Crystal, Symmetry, Case, Method, Remark, Result
cubic NaCu2, "Fd-3m, cubic", -, MACE-MPA-0 (machine-learned potential), -, ΔEf 0.1 eV/atom
monoclinic Li3TaNb2O9, "Cm, monoclinic", -, HSE06@PBE, -, calculated smallest valence-to-conduction band gap at the same k-point 4.964 eV
trigonal Ni2CuInSb, "P3m1, trigonal", -, DFT (PBEsol), -, a-axis length 4.155 angstrom; c 5.209 angstrom; ρ 8.903 g/cc; mean nearest-neighbour (NN) spacing 2.515 angstrom
InBAsSb, R3m, -, DFT (PBE), -, ΔEf 0.2 eV/atom
monoclinic Ba2SrCr6O15, "C2, monoclinic", -, r2SCAN meta-GGA, -, largest single-site spin moment (m_max) 2.760 μB
tetragonal yttrium orthophosphate, -, fixed LuPO4 cell, DFT (PBEsol), -, mean nearest-neighbour (NN) spacing 1.660 angstrom; mean distance d_avg of the 8 nearest atoms from the Y site 2.302 angstrom
TaMoS4, P-3m1, -, r2SCAN+D3(BJ), -, ΔEf -1.1 eV/atom
K5AgS3, P-62m, -, DFT (PBEsol), -, ΔEf -0.8 eV/atom
Ba2ZrTiO6, Amm2, -1.5% biaxial strain in the (001) plane, DFT (PBE), -, effective mass of electrons 0.66 m₀
orthorhombic YSc2In2N5, "Immm, orthorhombic", -, DFT (PBE), doubtful, "relative permittivity εr (electronic contribution, averaged over directions) 10.19; direction-averaged n(0) 3.192"
orthorhombic GaB3N3P, "Pmm2, orthorhombic", -, MACE-MPA-0+D3(BJ) (machine-learned potential), -, volume 12 Å3/atom
FeNiGe2, Pmc21, -2.25% biaxial strain in the (001) plane, DFT (PBE), -, longest Ge bond length in the first coordination shell 2.823 angstrom; out-of-plane strain normal to (001) 2.655 %